Simulation summary

Q: What does SOGGA11 give for trigonal Ti3SbO2 (P-3m1) (under an applied pressure of 12 GPa)?
A: The mean density of states in a window of roughly ±0.2 eV centred on E_F is 0.841 states/eV per atom.

Q: What does r2SCAN+D3(BJ) give for RhTeCl (C2/m) (+1.2% shear strain between [001] and [010])?
A: The hole effective mass (harmonic mean over directions) is 1.209 m₀, the energy difference ΔE with respect to the unstrained lattice is 0.338 meV per atom and the shear stress σ_s is 0.380 GPa.

Task: estimate the r2SCAN+rVV10 result for tetragonal Cs2HfClBr5 (I4mm).
Answer: ΔE_f -2.2 eV/atom

Task: estimate the r2SCAN meta-GGA result for hexagonal NiAl3 (P6_3/mmc) (at the lattice parameters of IrAl3).
Answer: average nearest-neighbour interatomic distance 2.492 Å and avg. NN distance at the Ni site (11 neighbors) 2.663 Å

Q: What does r2SCAN meta-GGA give for C40 TaSi2 (P6422) (-1% uniaxial strain along [11-20])?
A: The mean density of states in a window of roughly ±0.2 eV centred on E_F is 0.334 states/eV per atom, the energy difference ΔE with respect to the unstrained lattice is 1.714 meV per atom and the uniaxial tensile stress (negative in compression) is -3.771 GPa.

Task: estimate the GGA-PBEsol result for Hg2Mg5S4Se3 (R3m).
Answer: electron effective mass 0.11 m₀

Q: What does r2SCAN+D3(BJ)-ATM+SOC give for Si3C2Sn (P3m1)?
A: The mean atomic volume is 15 Å3/atom.

Q: What does GGA-PBEsol give for MnPd5Sb (P4/mmm)?
A: The ΔE_f is -0.3 eV/atom.

Task: estimate the MACE-MPA-0 (machine-learned potential) result for monoclinic BaAg2PbSSe3 (Cm).
Answer: lowest optical phonon frequency at Γ (imaginary shown as negative) 16.44 cm-1

Task: estimate the GGA-PBEsol result for Pd2CdIn5 (Amm2) (at 3 GPa).
Answer: mean atomic volume 20 Å3/atom

Task: estimate the DFT-LDA result for rhombohedral Y6OsO12 (R-3) (remark: doubtful: it includes the strain energy of another functional's geometry).
Answer: ΔE_f -3.4 eV/atom

Task: estimate the rev-vdW-DF2 result for CS2 (P42/mnm).
Answer: mean atomic volume 26 Å3/atom